Simulation summary

H-terminated Ge(100)-(2×1) (one H per dimer atom), etch step (*Ge)2(*GeH)GeH + HBr(g) → (*Ge)2(*GeH)GeBr + H2(g) (HBr replacing H), 1.28 nm² cell by r²SCAN+rVV10 → length of the new germanium–bromine bond in the reaction product 2.35 Å